Calculated properties

[binary-encounter-Bethe (BEB) theory on G0W0 levels//ωB97X-D3(BJ)] gaseous AlMe2(GeH3), name: (germyl)dimethylaluminium (remark: not checked against measurements): total electron-impact ionization cross section at 70 eV = 15.0 Å², total electron-impact ionization cross section at 100 eV = 13.9 Å², total electron-impact ionization cross section at 200 eV = 10.4 Å², total electron-impact ionization cross section at 500 eV = 5.79 Å², total electron-impact ionization cross section at 1000 eV = 3.44 Å²